First-principles data

| formula | symmetry | functional | bulk modulus B_0 [GPa] |
|---|---|---|---|
| Ir2PtCuAl4 | C222 | PBEsol | 202 |